{"formula": "Si46N32C26H28 model of a-SiCN:H at 21 at% H", "case": "reaction Si-N + HF → Si-F + H-N of one molecule with one Si-N bond, for one typical Si–N bond of length 1.73 Å, Si bound to 2 N and 2 C, departing N bound to 3 Si, Si–N–Si angles of 121° and 122° to this bond", "xc": "rev-vdW-DF2 on r2SCAN+rVV10 geometries", "remark": "not checked against measurements; the glass is a bond-switching model; this glass's gap and easiest reactions may be those of defects", "encounter complex energy relative to the infinitely separated molecule and glass [eV]": -0.30}
{"formula": "HfO2 glass", "case": "reaction Hf-O + H2 → Hf-H + H-O of one molecule with one Hf-O bond, single typical site: bond length 2.2 Å, Hf under attack with 8 O neighbors, departing O with 3 Hf neighbors and angles to the bond of 103° and 144°", "xc": "PBE0-D3(BJ) on r2SCAN+rVV10 geometries", "remark": "not checked against measurements; a learned potential made the glass; the search is unsure in glasses with a metal", "encounter complex energy relative to the infinitely separated molecule and glass [eV]": 0.30}
{"formula": "amorphous SiO2 of ordinary density, built by bond switching", "case": "reaction Si-O + H2O → Si-OH + H-O of one molecule with one Si-O bond, at one 1.61 Å bond picked as typical, with the attacked Si bonded to 4 O, and the leaving O to 2 Si at an angle of 166° to the bond", "xc": "rev-vdW-DF2 on r2SCAN+rVV10 geometries", "remark": "not checked against measurements; the glass is a bond-switching model", "encounter complex energy relative to the infinitely separated molecule and glass [eV]": -0.34}
{"formula": "hydrogenated amorphous silicon carbonitride (SiCN:H) with 39% H (modelled as Si36N22C28H54)", "case": "reaction Si-CH3 + H2 → Si-H + CH4 of one molecule with one Si-CH3 bond, at one 1.85 Å bond picked for a low product, with the attacked Si bonded to 2 N and 2 C, and the leaving C to 3 H and 1 Si at angles of 108°, 110° and 114° to the bond", "xc": "PBE0-D3(BJ) on r2SCAN+rVV10 geometries", "remark": "not checked against measurements; the glass is a bond-switching model", "encounter complex energy relative to the infinitely separated molecule and glass [eV]": -0.08}